Simulation summary

An O atom (in a molecule with no bond to the surface; bonded to C; accepting 2 H bonds from O) of intact adsorbed CF3COOH on (101) face of alpha-cristobalite SiO$_2$ carrying 4.9 hydroxyls per square nanometre as single silanols (coverage 0.61 per nm²) was studied in r²SCAN+rVV10, where its O–C bond length equals 1.22 Å, its smallest hydrogen–acceptor separation in hydrogen bonds donated to this atom by oxygen equals 1.81 Å and its height above the topmost non-hydrogen atom of the adsorbate-free surface equals 1.2 Å.